DFT results

Q: What does r²SCAN+rVV10 give for a freestanding (100)-oriented HfO2 thin film 6 cation layers thick, cut from the ferroelectric orthorhombic Pca2_1 phase (Sc-doped in the second cation plane, 2 Hf replaced and 1 O removed per 1×2 cell of 51 Å², no adsorbates, polar axis c) (remark: not checked against measurements)?
A: The solution energy of Sc taking up bixbyite Sc2O3 and giving off monoclinic HfO2 is 0.501 eV per Sc and the vacuum-level offset of the doped film minus that of the undoped film (dopant-side face relative to the opposite face) is -0.31 eV.